First-principles data

HSE06 predicts that an interstitial Cl atom in cuprite Cu2O (remark: a lower state may be missing; may be too deep; this method missed its lab check on levels) has a zero-phonon transition energy for electron capture by the q = 0 defect of 1.08 eV, a reorganization energy for electron capture by the q = 0 defect of 0.18 eV, an average phonon energy for electron capture in charge state 0 of 51 meV, a lower-bound estimate of the Huang–Rhys parameter S for electron trapping in charge state 0 of 3.5, a classical electron capture barrier for charge state 0 of 1.14 eV and a free-to-bound emission peak (radiative electron capture, initial q = 0) of 0.90 eV.

HSE06 gives Br on N's site in beta-Si3N4 (P63/m) (on the 2c site with 3 Si neighbours at a mean 1.73 Å) a ZPL (h⁺ capture at q = 0) of 3.02 eV, a lattice relaxation energy for hole capture by the 0 charge state of 1.13 eV, a mean phonon energy E_ph for capture of a hole by the 0 charge state of 74 meV, a lower limit on the Huang–Rhys factor for hole capture by a center of charge 0 of 15.2, a classical nonradiative hole-trapping barrier (defect charge 0 before capture) of 0.79 eV and an emission peak energy for radiative hole capture in charge state 0 of 1.89 eV.

HSE06 gives interstitial P in 2H-MoTe2 (P63/mmc) (remark: a lower state may be missing; not converged with the cell's size; this method missed its lab check on levels) a ZPL (h⁺ capture at q = 0) of 0.91 eV, a lattice relaxation energy for hole capture by the 0 charge state of 0.20 eV, a mean phonon energy E_ph for capture of a hole by the 0 charge state of 19 meV, a lower limit on the Huang–Rhys factor for hole capture by a center of charge 0 of 10.3, a classical nonradiative hole-trapping barrier (defect charge 0 before capture) of 0.64 eV and an emission peak energy for radiative hole capture in charge state 0 of 0.71 eV.

r2SCAN with HSE06 band edges + a polaron self-interaction correction predicts that La on Zr's site in ZrO2 (Pca21) (remark: a charge may not be stable; this method missed its lab check on levels) has a zero-phonon transition energy for electron capture by the q = 0 defect of 4.62 eV, a reorganization energy for electron capture by the q = 0 defect of 1.24 eV, an average phonon energy for electron capture in charge state 0 of 69 meV, a lower-bound estimate of the Huang–Rhys parameter S for electron trapping in charge state 0 of 17.9, a classical electron capture barrier for charge state 0 of 2.31 eV and a PL band width W(300 K) for electron capture by the 0 state of 0.74 eV.